Computed values

trigonal AgCu₂In (P3m1) by PBE+D3(BJ) (remark: doubtful: it includes the strain energy of another functional's geometry) => ΔHf 0.08 eV atom⁻¹
Rb3Cl2Br (P-3m1) by optB88-vdW => ΔHf -2.17 eV atom⁻¹
Cs2PbGeCl6 (Fm-3m) by DFT-PBEsol => ΔHf -1.48 eV atom⁻¹
monoclinic BiSbTe₃ (C2/m), C2/m configuration, 56% heteroatomic pairs by r2SCAN+D3(BJ) (remark: doubtful: it includes the strain energy of another functional's geometry) => ΔHf -0.19 eV atom⁻¹
tetragonal ReCoNiAl (P4mm) by SevenNet-l3i5 (machine-learned potential) => ΔHf -0.18 eV atom⁻¹
tetragonal Sr₂ZrPbO₆ (P4/mmm) by DFT-PBE => ΔHf -2.45 eV atom⁻¹
monoclinic TiSnTe₄ (P2/m) by DFT (LDA) (remark: doubtful: it includes the strain energy of another functional's geometry) => ΔHf -0.36 eV atom⁻¹
rhombohedral Sc₂LuAlO₆ (R3) by WC (remark: doubtful: it includes the strain energy of another functional's geometry) => ΔHf -3.42 eV atom⁻¹
cubic Ba₃WS₆ (Fm-3m) by revPBE (remark: doubtful: it includes the strain energy of another functional's geometry) => ΔHf -1.18 eV atom⁻¹
tetragonal ScAlN₂ (I4₁/amd) by optB86b-vdW (remark: doubtful: it includes the strain energy of another functional's geometry) => ΔHf -1.69 eV atom⁻¹
ideal beta-cristobalite GeO2 (Fd-3m) by DFT-PBEsol => ΔHf -1.54 eV atom⁻¹ [measured: GeO2 (phase not stated): formation enthalpy = -580 kJ/mol (298 K)]
orthorhombic GaB₃N₂As₂ (Pmm2) by DFT-r2SCAN (remark: doubtful: it includes the strain energy of another functional's geometry) => ΔHf 0.09 eV atom⁻¹
hexagonal EuIr₂In₉ (P6/mmm) by PBE+U => ΔHf -0.22 eV atom⁻¹
tetragonal K₂AuInI₆ (P4/mmm) by DFT (LDA) (remark: doubtful: it includes the strain energy of another functional's geometry) => ΔHf -0.98 eV atom⁻¹
trigonal Y₂Au₂MgSn (P3m1) by SCAN => ΔHf -0.93 eV atom⁻¹
tetragonal Ni₅Au₃ (I4/mmm) by DFT-r2SCAN (remark: doubtful: it includes the strain energy of another functional's geometry) => ΔHf 0.16 eV atom⁻¹
monoclinic NaVAs₂O₇ (C2) by PBE+U => ΔHf -2.00 eV atom⁻¹
rocksalt TiN (Fm-3m) by DFT-r2SCAN => ΔHf -1.96 eV atom⁻¹ [measured: formation enthalpy = -338 kJ/mol (rock-salt (B1), 293 K)]
rhombohedral Hg₂PBr (R3m) by DFT-PBE => ΔHf -0.22 eV atom⁻¹
trigonal Zn₃STe₂ (P3m1) by PET-OMAD-S+D3(BJ) (machine-learned potential) => ΔHf -0.44 eV atom⁻¹
rhombohedral AuAg (R-3m), initial symmetry R-3m by PET-OMAD-S (machine-learned potential) => ΔHf -0.02 eV atom⁻¹ [measured: Ag0.5Au0.5 (alloy, Fm-3m): formation enthalpy = -0.95 kcal/mol (solid solution)]
trigonal PdCo (P-3m1) by PET-OMat-S (machine-learned potential) => ΔHf 0.03 eV atom⁻¹
rhombohedral Ca₆MgTl (R-3m) by rev-vdW-DF2 (remark: doubtful: it includes the strain energy of another functional's geometry) => ΔHf -0.11 eV atom⁻¹
chalcopyrite AgInSe₂ by PET-OMat-S (machine-learned potential) => ΔHf -0.43 eV atom⁻¹ [measured: formation enthalpy = -0.6265 eV/atom]
hexagonal Sm₄Cr₅Fe₃ (P6₃/mmc) by DFT-PBE => ΔHf 0.29 eV atom⁻¹
trigonal NbMoSSe₃ (P3m1) by PBE+D3(BJ) => ΔHf -0.82 eV atom⁻¹
Cd4Fe6O13 (Fmm2) by PBE+U => ΔHf -1.52 eV atom⁻¹
tetragonal MnNi₂Si (P4₂/mmc) by DFT (LDA) (remark: not the ground state; doubtful: it includes the strain energy of another functional's geometry) => ΔHf -0.26 eV atom⁻¹
tetragonal InVSi₂S₂ (P4mm) by DFT-PBEsol (remark: doubtful: it includes the strain energy of another functional's geometry) => ΔHf -0.28 eV atom⁻¹
trigonal CSi₃O₈ (P3m1) by DFT-PBE (remark: doubtful: it includes the strain energy of another functional's geometry) => ΔHf -2.08 eV atom⁻¹
In2TeS (Ima2) by DFT-PBE => ΔHf -0.34 eV atom⁻¹
tetragonal Ti₂CoCu (P4/mmm) by DFT-PBEsol => ΔHf -0.21 eV atom⁻¹